Task: estimate the HSE06-D3//r2SCAN+rVV10 result for SO2(ads) on bare monoclinic-phase HfO2(-111) (associative (non-dissociative) adsorption at 0.76 nm⁻²) (remark: not checked against measurements).
Answer: ΔE_ads (negative means binding) -2.57 eV

Task: estimate the HSE06-D3//r2SCAN+rVV10 result for SiMe3(NEt2) adsorbed on amorphous Al2O3 with 7.2 OH per nm² (associative (non-dissociative) adsorption at 0.90 nm⁻²) (remark: not checked against measurements; one small patch, and a learned potential made the glass; the surface is metastable, as it has a lower form).
Answer: ΔE_ads (negative means binding) -1.19 eV

Task: estimate the RPA@PBEsol//r2SCAN+rVV10 result for AlCl3 on Si(111) terminated by one F atom per surface Si atom (associative (non-dissociative) adsorption at 0.87 nm⁻²) (remark: not checked against measurements; an idealized termination; counts from the monomer, though the vapour can be largely dimers).
Answer: ΔE_ads (negative means binding) -0.42 eV

Q: What does RPBE-D3//r2SCAN+rVV10 give for Hf(OiPr)4 adsorbed on α-cristobalite SiO2(101) with 2.4 OSiMe3 and 2.4 OH per nm² (associative (non-dissociative) adsorption at 0.61 nm⁻²) (remark: not checked against measurements; one of several forms of this termination; counts from the monomer, though the vapour can be largely dimers)?
A: The ΔE_ads (negative means binding) is -0.86 eV.

Task: estimate the vdW-DF2 result for HfF4 on clean RuO2(110) (associative (non-dissociative) adsorption at 0.85 nm⁻²) (remark: the same calculation in r2SCAN+rVV10 missed its lab check).
Answer: ΔE_ads (negative means binding) -1.87 eV

Q: What does r2SCAN+rVV10//rev-vdW-DF2 give for HCl adsorbed on the Si-terminated Mo3Si(110) surface (remark: the same calculation in rev-vdW-DF2 missed its lab check)?
A: The binding energy to the surface (negative if bound) is -0.32 eV.

Task: estimate the r2SCAN+rVV10//rev-vdW-DF2 result for SiCl2(CH3)2 adsorbed on Ru(0001) (remark: the same calculation in rev-vdW-DF2 missed its lab check).
Answer: binding energy to the surface (negative if bound) -0.93 eV and formation energy with CH4(g), SiH4(g), HCl(g) and H2(g) as reference species -2.42 eV

Q: What does optB88-vdW//rev-vdW-DF2 give for MoO2Cl adsorbed on Mo(110) precovered with 8.0 O per nm² (1.12 nm² cell) (remark: the same calculation in rev-vdW-DF2 missed its lab check on clean surfaces; the layer rearranges into a higher form than its reference, and a lower one may exist)?
A: The binding energy to the surface (negative if bound) is -4.14 eV.

Task: estimate the r2SCAN+rVV10 result for SiHMe3 adsorbed on TiN(111), with a full layer of O in the places of the next N (associative (non-dissociative) adsorption at 1.08 nm⁻²) (remark: not checked against measurements; an idealized termination).
Answer: ΔE_ads (negative means binding) -0.35 eV

Q: What does r2SCAN+rVV10//rev-vdW-DF2 give for CH3NCH2(ads) on NiAl(110) with Al/Ni termination (remark: the same calculation in rev-vdW-DF2 missed its lab check)?
A: The binding energy to the surface (negative if bound) is -1.30 eV and the formation energy taking CH4(g), NH3(g) and H2(g) as reference states is 2.19 eV.

Q: What does RPA@PBEsol//r2SCAN+rVV10 give for SiMe3(NMe2) adsorbed on β-Si3N4(0001) with 6.0 F and 6.0 NH per nm² (associative (non-dissociative) adsorption at 0.67 nm⁻²) (remark: not checked against measurements)?
A: The ΔE_ads (negative means binding) is -0.34 eV.

Q: What does r2SCAN+rVV10//rev-vdW-DF2 give for Si-terminated hexagonal MoSi2(10-11) with adsorbed MoOI2 (remark: the same calculation in rev-vdW-DF2 missed its lab check)?
A: The binding energy to the surface (negative if bound) is -4.70 eV and the formation energy relative to Mo(s), HI(g), H2O(g) and H2(g) is -3.90 eV.

Task: estimate the rev-vdW-DF2//r2SCAN+rVV10 result for iPrOH adsorbed on bare monoclinic ZrO2(-111) (associative (non-dissociative) adsorption at 0.75 nm⁻²).
Answer: ΔE_ads (negative means binding) -1.39 eV